First-principles data

## Si$_8$C$_7$Ge (Amm2), neutral C-site vacancy ($\mathrm{V_{C}}$) (site 2 of 4), supercell of 32 atoms
DFT-r2SCAN results
mean outward shift of the defect site's first shell of neighbours: 0.065 Å
largest shift of a host atom: 0.086 Å

## La$_2$Cu$_2$O$_5$ (Pbam), Zn-on-Cu substitution ($\mathrm{Zn_{Cu}}$), 1/8 substitution
DFT-HSE06 results
remark: doubtful: the cells may differ in a second way, such as a distortion that only some of them made, so their differences needn't come from the stated change
substitution energy: -1.67 eV

## CsRbAuP (P2$_1$/m), neutral H at an interstitial site ($\mathrm{H_{i}}$), supercell of 32 atoms
DFT-r2SCAN results
remark: doubtful
net spin moment of the cell: 0.500 μB
largest spin moment on one atom: 0.020 μB

## In$_4$Al$_4$Se$_3$S$_5$ (Pm)
rev-vdW-DF2 results
formation energy: -0.78 eV/atom

## FePt5Zn4 (P4/mmm), (110) surface, 4.0 Å film
r2SCAN+rVV10 results
density of states within about 0.2 eV of the Fermi level: 0.438 states/eV per atom
spin polarisation near the Fermi level: -20.73 %
largest spin moment on one atom: 3.429 μB

## Hf3Si2 (P4/mbm), Ni substituting for Hf (4-fold site), 1 in 18
MACE-MPA-0 (machine-learned potential) results
substitution energy: 1.13 eV

## V$_3$Mo$_3$Si$_2$ (R32)
r2SCAN+D3(BJ) results
volume: 13.4 Å³/atom

## LaCu$_2$GeSi (I4mm), Bi-on-Si substitution ($\mathrm{Bi_{Si}}$), 1/5 substitution
N12 results
density of states within about 0.4 eV of the Fermi level: 0.282 states/eV per atom

## Ti$_2$SiAs$_3$ (P-4m2), Hf-on-Ti substitution ($\mathrm{Hf_{Ti}}$), 1/8 substitution
DFT-PBEsol results
substitution energy: -0.11 eV

## Pd$_2$InSb (P2$_1$/c), (100) facet, thickness t = 7.9 Å
DFT (LDA) results
remark: doubtful
density of states within about 0.2 eV of the Fermi level: 0.449 states/eV per atom

## YZrGe (I4/mmm)
MACE-MPA-0 (machine-learned potential) results
volume: 23.3 Å³/atom

## Hf$_3$Sn$_2$S$_5$Se$_5$ (P3m1), In-on-Sn substitution ($\mathrm{In_{Sn}}$) (site 2 of 2), 1/6 substitution
DFT-r2SCAN results
remark: doubtful: it includes the strain energy of another functional's geometry
substitution energy: 0.31 eV

## ZrIr$_2$In (P4/mmm), neutral Ir-on-In antisite defect ($\mathrm{Ir_{In}}$), supercell of 32 atoms
DFT-HSE06 results
density of states within about 0.4 eV of the Fermi level: 0.264 states/eV per atom

## Pb$_4$F$_7$I (Cmcm), neutral I-on-Pb antisite defect ($\mathrm{I_{Pb}}$) (8-fold site), supercell of 24 atoms
DFT-HSE06 results
remark: doubtful: the cell's symmetry or starting geometry may have kept it from a lower structure
mean outward shift of the defect site's first shell of neighbours: 0.051 Å
largest shift of a host atom: 0.089 Å

## Mg$_2$STe (I-42d), (110) facet, thickness t = 8.6 Å
DFT-HSE06 results
theoretical smallest direct gap: 3.523 eV

## Sc$_2$C (P-3m1), Ge-on-C substitution ($\mathrm{Ge_{C}}$), doped with 11.1% germanium
DFT-r2SCAN results
density of states within about 0.4 eV of the Fermi level: 0.765 states/eV per atom

## GaAl$_5$P$_4$As$_2$ (P3m1)
DFT-r2SCAN results
lattice constant a: 3.920 Å
lattice constant c: 19.19 Å

## Ag$_7$In$_3$ (C2/m), (100) facet, thickness t = 14.6 Å
WC results
remark: doubtful: it includes the strain energy of another functional's geometry
surface energy: 1.02 J/m2

## TiNb$_3$C$_3$ (R3m), (11-20) facet, thickness t = 6.2 Å
DFT-r2SCAN results
mean distance to the nearest neighbour: 2.054 Å
distance between the film's outermost nuclei: 4.669 Å
shortest distance between two atoms: 1.965 Å

## Hf$_8$CN$_4$ (R-3m), As-on-N substitution ($\mathrm{As_{N}}$) (site 2 of 2), 1/8 substitution
DFT-r2SCAN results
density of states within about 0.4 eV of the Fermi level: 0.414 states/eV per atom

## ZrPt$_6$Ag (P4/mmm), Zn-on-Pt substitution ($\mathrm{Zn_{Pt}}$) (next to 4 Ag and 8 Pt), doped with 4.17% zinc
WC results
density of states within about 0.4 eV of the Fermi level: 0.712 states/eV per atom

## Cd$_3$Zn$_2$SSe$_4$ (R3m)
DFT-r2SCAN results
formation energy: -0.79 eV/atom

## CsCdN$_3$O$_6$ (R3)
DFT-PBEsol results
theoretical widest gap near the Fermi level: 2.313 eV
theoretical gap between filled and empty levels: 2.313 eV

## Hf$_3$ZrN (Pm-3m), neutral Zr-on-Hf antisite defect ($\mathrm{Zr_{Hf}}$), supercell of 35 atoms
vdW-DF-C09 results
density of states within about 0.4 eV of the Fermi level: 0.826 states/eV per atom

## Pt$_{12}$CoNi$_2$ (I4/m)
SevenNet-l3i5 (machine-learned potential) results
shear modulus (Hill average): 69.90 GPa
Young's modulus (Hill average): 192.5 GPa
elastic constant C11: 337.0 GPa
elastic constant C12: 212.9 GPa
elastic constant C13: 235.9 GPa
elastic constant C33: 310.8 GPa

## TiCuAl (I4mm), Ag substituting for Cu, 1 in 9
DFT-r2SCAN results
substitution energy: 0.61 eV

## CuNi$_2$GeO$_6$ (R3)
DFT-PBEsol results
remark: doubtful
formation energy: -1.00 eV/atom

## ZrTi₂AgN (P4/mmm)
DFT (LDA) results
remark: doubtful: it includes the strain energy of another functional's geometry
formation energy: -0.96 eV/atom

## ZrSnSiGeO$_8$ (I-4m2)
PBE0 results
theoretical band gap: 5.56 eV

## RhPt3In (Cmcm), (001) surface, 7.9 Å film
rev-vdW-DF2 results
theoretical band gap: 0.00 eV

## NiSi$_2$, film, in (311) orientation,, thickness ≈ 15 Å, Al substituted for the outermost Si
DFT-PBEsol results
work function: 4.77 eV

## NbMo$_3$ (Fm-3m), (110) facet, thickness t = 4.5 Å
r2SCAN+D3(BJ)-ATM results
surface energy: 3.12 J/m2